Calculated properties

According to r2SCAN+U, MnPaSbO₆ [P3̄1c] has a sizes of spin moments (with spin-orbit coupling, Mn) of 4.36 μB.
At the r²SCAN level, Li3CaP2 [Immm] shows an energy above hull of 46 meV/atom, a cohesive energy of 3.19 eV/atom and a density of 1.99 g/cm³.